First-principles data

r²SCAN gives a self-trapped hole in SrP2 (space group P21/c) (remark: no self-trapped carrier was found) a polaron binding energy of 0.00 eV.
r²SCAN with HSE06 band edges predicts that substitutional Zr on the Sm site in Pb₂SmAl₃O₈ (space group Pn-3m, cubic) (at the allowed chemical potentials that minimize its formation energy) (remark: further charges may be stable; The perfect crystal gains by a distortion that a defect or a carrier set off in another calculation, so it is probably unstable at 0 K, and these numbers are for the undistorted form) has a formation energy in the +1 charge state with the Fermi level at the valence band maximum of -1.94 eV, a formation energy in the 0 charge state with the Fermi level at the valence band maximum of 1.52 eV and a formation energy in the -1 charge state with the Fermi level at the valence band maximum of 5.80 eV.
r²SCAN gives the (001) surface of Ba3IrO7 (space group P4/mbm) (ending in half a plane of O over BaIrO2) a work function Φ of 5.75 eV.
r²SCAN gives the (001) surface of NbIrGe (space group Pnma, orthorhombic) (Nb termination above Ge) a displacement of surface niobium atoms away from the middle of the slab of -0.25 angstrom.
r²SCAN with HSE06 band edges gives a native O interstitial in Al₂SiO₅ (space group Pnnm, orthorhombic) a charge-state transition level (-1/-2) referenced to the VBM of 3.91 eV and a charge-state transition level (-1/-2) under the CBM of 2.91 eV.
HSE predicts that the Si vacancy neighboring the O interstitial in beta-Si₃N₄ (remark: the host may rearrange around v_Si–O_i(-5); v_Si–O_i(-5) may not be converged; the host may rearrange around v_Si–O_i(-6); v_Si–O_i(-6) may not be converged; v_Si–O_i can rearrange into a lower defect) has a charge-state transition level (-5/-6) referenced to the VBM of 4.25 eV and a charge-state transition level (-5/-6) under the CBM of 1.52 eV.
r²SCAN with HSE06 band edges predicts that the N vacancy in Cs₂Pd(N₃)₄ (space group P2₁/c, monoclinic) (Wyckoff position 4e at (0.16, 0.68, 0.63)) (remark: Its formation energy is below zero at every Fermi level, so either the crystal takes up this defect in bulk, or a competing phase that would limit it isn't listed) has a charge-state transition level (+1/0) referenced to the VBM of 1.56 eV, a charge-state transition level (+1/0) under the CBM of 1.44 eV, a charge-state transition level (0/-1) referenced to the VBM of 2.69 eV and a charge-state transition level (0/-1) under the CBM of 0.31 eV.
r²SCAN with HSE06 band edges gives substitutional Au on the Ti site in rutile TiO₂ (space group P4₂/mnm, tetragonal) (at the allowed chemical potentials that minimize its formation energy) (remark: further charges may be stable) a formation energy in the +1 charge state with the Fermi level at the valence band maximum of 1.68 eV, a formation energy in the 0 charge state with the Fermi level at the valence band maximum of 3.35 eV, a formation energy in the -1 charge state with the Fermi level at the valence band maximum of 4.99 eV, a formation energy in the -2 charge state with the Fermi level at the valence band maximum of 7.20 eV and a formation energy in the -3 charge state with the Fermi level at the valence band maximum of 9.64 eV.
r²SCAN predicts that the (001) surface of NaSrBO3 (space group P21/c) (ending in Na over O) has a displacement of surface sodium atoms away from the middle of the slab of -0.14 angstrom.
HSE predicts that the (10-2) surface of Bi₃SbTe₆ (space group P2₁/m, monoclinic) (Te termination above Te and SbTe₂, from the bulk band edges) has an ionization potential of 5.26 eV.
r²SCAN+rVV10 gives CmH₂Br (space group R-3m, rhombohedral) an energy of exfoliation of 15.1 meV/Å², an exfoliation energy of 24 meV/atom and a monolayer ionization energy of 5.78 eV.
r²SCAN+rVV10 with HSE06 band edges predicts that a Se-on-Cd antisite in ordered Cd₀.₂₅Zn₀.₇₅Se (space group Amm2, orthorhombic) (remark: further charges may be stable) has a zero-phonon line energy E_ZPL for capture of an electron by the defect with charge +1 of 1.51 eV, a dFC (electron capture, initial charge state +1) of 0.56 eV, an avg. phonon energy (e⁻ capture at q = +1) of 20 meV, a lower bound on the HR factor for electron capture at charge +1 of 27.9, a classical ΔEb for nonradiative electron capture at charge +1 of 0.40 eV and a peak photon energy emitted if electron capture by the +1 charge state is radiative of 0.95 eV.
r²SCAN gives the (100) surface of Zn₂Ge₃O₈ (space group P4₃32, cubic) (half a plane of Zn termination above Ge₃O₈, 2 Zn, Ge₃O₈, 2 Zn, Ge₃O₈, 2 Zn and Ge₃O₈) an offset of occupied surface levels above the VB edge of 0.70 eV and a scalar surface stress ½ Tr f (positive if tensile) of 0.2 N/m.
r²SCAN+rVV10 with HSE06 band edges gives In on Cd's site in KCdSb (space group P4/nmm) (remark: further charges may be stable) a charge-state transition level (+1/0) referenced to the VBM of 0.36 eV and a charge-state transition level (+1/0) under the CBM of 0.01 eV.
r²SCAN+rVV10 gives the (001) surface of C4H7N8NaO3 (space group P-1) (ending in O over NaH) a scalar surface stress ½ Tr f (positive if tensile) of 0.1 N/m.
r²SCAN with HSE06 band edges gives substitutional N on the O site in Ba₂Si₃O₈ (space group P2₁/c, monoclinic) (Wyckoff position 4e at (0.5, 0.65, 0.71)) an unpaired-spin count for q = +1 of 0.00, an unpaired-spin count for q = 0 of 1 and an unpaired-spin count for q = -1 of 0.00.
r²SCAN with HSE06 band edges predicts that substitutional As on the S site in 3R β-CuSCN (space group R3m, rhombohedral) has an unpaired-spin count for q = 0 of 1 and an unpaired-spin count for q = -1 of 0.00.
r²SCAN+rVV10 with HSE06 band edges gives H vacancy in NH4Y(C2O4)(SO4)·H2O (space group P21/c) (site 4e at 0.03 0.59 0.26, in equilibrium with the phases into which the crystal would decompose) a defect formation energy E^f for a mid-gap Fermi level of 2.21 eV.
r²SCAN+rVV10 with HSE06 band edges gives substitutional F on the S site in Cu₂HgSiTe₃S (space group Cm, monoclinic) (remark: further charges may be stable) a charge-state transition level (+1/-1) referenced to the VBM of 0.71 eV and a charge-state transition level (+1/-1) under the CBM of 0.07 eV.
r²SCAN+rVV10 with HSE06 band edges predicts that In on Zn's site in ZnBr2 (space group I41/acd) (in the growth that favours it most) has a defect formation energy E^f for a mid-gap Fermi level of 0.59 eV.
r²SCAN gives a random mixed crystal of Gd₂Si₀.₇₅Ge₀.₂₅O₅ (space group P2₁/c, monoclinic) an avg. NN spacing (Si–O) of 1.63 angstrom and an avg. NN spacing (Ge–O) of 1.75 angstrom.
r²SCAN+rVV10 with HSE06 band edges gives the O vacancy in Sn₂(SO₄)₃ (space group P-1, triclinic) (most favourable growth environment for this defect, position 2i, (x, y, z) = (0.32, 0.39, 0.86)) (remark: further charges may be stable; From another starting structure this defect rearranged the whole cell, so a lower form exists, its energies are upper limits, and its levels may be wrong) a defect formation energy E^f for a mid-gap Fermi level of 0.68 eV.
r²SCAN gives a neutral Sr vacancy in SrMg2Pt (space group Cmcm) (Sr-rich) a ΔEf of 2.31 eV.
r²SCAN with HSE06 band edges gives a native Ca interstitial in rock-salt CaS (remark: further charges may be stable) a charge-state transition level (+2/+1) referenced to the VBM of 3.21 eV, a charge-state transition level (+2/+1) under the CBM of 0.20 eV, a charge-state transition level (+1/0) referenced to the VBM of 3.37 eV and a charge-state transition level (+1/0) under the CBM of 0.05 eV.